Formula; Space group; Theory; Elastic shear modulus [GPa]; Modulus of elasticity in tension [GPa]
Ag7Al; No. 123; r²SCAN; 30; 83
Sr5Sn2Bi; No. 140; PBEsol; 21; 51
V5Ge; No. 65; r²SCAN; 75; 199
Ca2LaGa4; No. 71; r²SCAN; 37; 89
Y2CdGe2; No. 127; r²SCAN; 53; 130
Zr2CoCuSn2; No. 122; r2SCAN+rVV10; 77; 194
Hf3Mn8Al; No. 156; r²SCAN; 77; 177
CeMgNi4; No. 216; r²SCAN; 59; 155
Er2Te4O11; No. 15; r²SCAN; 44; 107
MgRu2Si; No. 225; r²SCAN; 94; 245
Hf5CuSb3; No. 193; r²SCAN; 73; 185
LaBiO4; No. 14; r2SCAN+rVV10; 36; 92
RbPt4Ga4; No. 87; r²SCAN; 15; 43
Sn3WO6; No. 148; r²SCAN; 27; 71
ScCo2Ga3; No. 63; r²SCAN; 54; 139
La8Ge3SbTe4; R-3m; r2SCAN+rVV10; 34; 86
ordered Sc0.5Ga0.5N; No. 156; r²SCAN; 94; 240
Cu3GeSe4; No. 121; r2SCAN+rVV10; 26; 70
Ni3Cu4Zn; P4/mmm; r²SCAN; 64; 172
CrB-type HfAl; -; r2SCAN+rVV10; 83; 205
NiPd3S4; No. 84; r²SCAN; 37; 101
CuNiMnO4; No. 95; r2SCAN+U; 66; 176
Cu16Mg8Sn7MoTe32; No. 121; r2SCAN+rVV10; 19; 51
Nb3SeS3; No. 11; r²SCAN; 51; 129
AuCdSb; No. 216; r²SCAN; 17; 48
Sc3InS6; R3; r²SCAN; 35; 92
Zr2Mn3Ni; No. 166; r²SCAN; 82; 198
Na2MnO3; No. 12; r2SCAN+rVV10; 80; 197
Tm2V3Ge4; No. 14; r²SCAN; 86; 202
RuPt7; Fm-3m; LDA; 92; 252
La8P4S3; No. 12; r2SCAN+rVV10; 42; 105
Ca7Pd8GeTe8O48; No. 143; r²SCAN; 54; 139